Computed values

At the ωB97X-D3(BJ) level, gaseous Zr(GeH3)(NMe2)3⁺ (doublet, cation of: tris(dimethylamido)(germyl)zirconium) shows a distance between Zr and Ge of 2.758 angstrom, a distance from the zirconium centre to a ligand nitrogen atom of 2.005 angstrom, a smallest ∠(Ge–Zr–N) of 79 °, a θ_max(Ge–Zr–N) of 80 ° and a bond angle ∠(N–Zr–N) of 117 °.